First-principles data

PET-OMat-S (machine-learned potential) predicts that TiAlO3 (space group Pnma) has a mean atomic volume of 9.3 Å³/atom.